Calculated properties

Task: estimate the DFT-r2SCAN result for ordered Cd0.25Zn0.75O in Amm2.
Answer: theoretical density 5.721 g cm⁻³, avg. NN distance rNN 1.986 angstrom, lattice parameter along the a axis 3.316 angstrom, b-axis lattice constant 7.860 angstrom, unit cell dimension c 8.296 angstrom and average Cd-site bond length (4 nearest neighbors) 2.176 angstrom

Task: estimate the DFT (LDA) result for an ultrathin sheet of TaS2 (remark: without LO-TO splitting).
Answer: ω_max(Γ) 380 1/cm

Task: estimate the HSE06@PBE result for ordered Ge2.5Si0.5N4 in I-4 (sheared by +4.5% between the [100] and [001] axes).
Answer: theoretical electronic band gap 3.18 eV

Task: estimate the GW (G0W0@PBE) result for AlTaO4 in P-4m2.
Answer: theoretical electronic band gap 4.54 eV

Q: What does vdW-DF-cx give for HfHg2 in Fd-3m?
A: The mean density of states in a window of roughly ±0.2 eV centred on EF is 1.098 states/eV per atom.

Task: estimate the DFT-PBE result for ordered MgSn0.5Si0.5O3 in R3 (+3.6% axial strain in the [0001] direction).
Answer: lattice parameter along the a axis 5.063 angstrom, unit cell dimension c 14.28 angstrom, theoretical density 4.581 g cm⁻³, avg. NN distance rNN 1.906 angstrom, smallest first-neighbour distance of tin 2.047 angstrom and maximum first-shell bond length around tin 2.130 angstrom

Q: What does DFT-PBEsol give for GeHfO2S in P4/mmm?
A: The mean atomic volume is 16.5 Å3/atom.

Q: What does HSE06@PBE give for MgCN2 in R-3m?
A: The theoretical electronic band gap is 5.11 eV.

Q: What does DFT-PBE give for TaMoIrCo5 in Amm2?
A: The formation energy is -0.20 eV atom⁻¹.

Task: estimate the AM05 result for LaFeO3 in Pm-3m (on the lattice of LaAlO3).
Answer: net spin moment 0.51 μB per atom
In experiments on unstrained LaFeO3 (orthorhombic perovskite, Pnma), the saturation moment per atom is 0.0088 μB (single crystal, in a saturating field, weak ferromagnetic moment of canted antiferromagnet).

Q: What does WC give for Cu6SeTe5 in Cm (remark: doubtful: it includes the strain energy of another functional's geometry)?
A: The formation energy is 0.03 eV atom⁻¹.

Task: estimate the MACE-MPA-0+D3(BJ) (machine-learned potential) result for KLiO2 in P63/mmc (remark: without LO-TO splitting).
Answer: ω_max(Γ) 797 1/cm

Task: estimate the DFT (LDA) result for chalcopyrite CuGaSe2 in I-42d (ε_biax = +0.8% in the (001) plane).
Answer: strain energy per atom 0.766 meV/atom and mean in-plane stress (negative in compression) 0.717 GPa

Q: What does DFT (LDA) give for PtPdGe2 in P21/m?
A: The mean density of states in a window of roughly ±0.2 eV centred on EF is 0.261 states/eV per atom.

Task: estimate the MACE-MPA-0 (machine-learned potential) result for HfTaNb2Si8 in Imm2 (remark: without LO-TO splitting).
Answer: ω_max(Γ) 406 1/cm

Task: estimate the DFT-PBEsol result for SnPbSSe in P3m1 (remark: without LO-TO splitting).
Answer: ω_max(Γ) 198 1/cm